Within r2SCAN + transition-state theory with a kT/h prefactor, a Si dangling bond (backed by two Si and one O) near the interface of HfSiO4 on Si(001) (0.6 Å into the Si from interface 2, the lower (001) face of Si against HfSiO4, total charge 0, reaction: Si• + HF → Si-F + H) (remark: one path at one site in one model; the released atom ends up bonded, not free; not checked against measurements) is found to have a log10 of the zero-point-corrected forward rate per second (at 125 °C) of -0.3, a log10 of the zero-point-corrected forward rate per second (at 400 °C) of 5.3, a log10 of the zero-point-corrected reverse rate per second (at 125 °C) of -10.8 and a log10 of the zero-point-corrected reverse rate per second (at 400 °C) of -0.9.